First-principles data

| Crystal | Symmetry | System | Functional | Remark | Lowest resonant phonon-scattering frequency (sharp or broad, from the scattering phase shifts) [THz] |
|---|---|---|---|---|---|
| 3C-SiC | F-43m | Ga on C's site, charge +1, 2 unpaired electrons | PBEsol (partly with r2SCAN force constants) + T-matrix | not checked against measurements; the defect's scattering is probably a little low; a charged defect's resonance can depend on the cell's size; leaves out scattering by the defect's spin or reorientation; rough, as its electronic state depends on the k-points; sensitive to a small gap between the defect's levels | 3.8 |